CuAl5 in P4/mmm, Si substituting for Al (site 1 of 3), 1 in 20
functional: SCAN+rVV10
remark: doubtful: it includes the strain energy of another functional's geometry
ΔE_sub: 0.52 eV

PdRuYLa (110) surface in F-43m, No. 216, d_slab = 9.9 Å
functional: r²SCAN
surface energy γ: 1.04 J/m2

Al6PAsSb4 in P1, No. 1, B on the Al site (BAl) (site 6 of 6), 1 out of 24
functional: r²SCAN
cell parameter a: 4.197 Å
lattice constant b: 8.414 Å
unit cell dimension c: 9.350 Å
avg. dopant–NN distance (4 neighbors): 2.224 Å
ΔV/V (per-atom volumes): -1.952 %

magnesium hexafluorostannate (11-20) surface in R-3, No. 148, d_slab = 8.0 Å
functional: HSE12
E_vac − E_VBM: 11.62 eV

Y3O in P6322, No. 182, neutral C at an interstitial site (C_i), 24-atom host supercell, Y-rich regime
functional: GGA-PBEsol
formation energy: -0.57 eV

ordered Cd0.25Zn0.75S0.75Se0.25 in P3m1, No. 156
functional: HSE
calculated largest eigenvalue gap in the neighborhood of the Fermi level: 1.773 eV
calculated gap between the highest occupied and lowest unoccupied levels: 1.773 eV

GaMg2 (10-10) surface in P-62m, No. 189, d_slab = 18.7 Å
functional: vdW-DF2
density of states N(E) averaged over approximately EF ± 0.2 eV: 0.408 states/eV per atom

Hf2O in Pnnm, No. 58
functional: r2SCAN+rVV10
calculated band gap Eg: 0.00 eV

Ga4Au7Y3 in P-1, No. 2
functional: HISS
density of states N(E) averaged over approximately EF ± 0.4 eV: 0.374 states/eV per atom

ZnAgZr4 (110) surface in P4/mmm, No. 123, d_slab = 9.2 Å
functional: HSE
WF: 4.11 eV

Ti4CrAlN2 in P-6m2, neutral Al vacancy, 32-atom cell, from the pure elements
functional: LDA
remark: doubtful: it includes the strain energy of another functional's geometry
formation energy: 3.68 eV

SnAu2In2 (010) surface in P21/m, No. 11, d_slab = 9.4 Å
functional: r2SCAN+SOC
WF: 4.46 eV